Calculated properties

Formula  Space group  Functional  N(E) within ~0.2 eV of EF [states/eV per atom]
ordered Ba₀.₅Sr₀.₅IrGe₃  No. 38  r2SCAN+SOC  0.358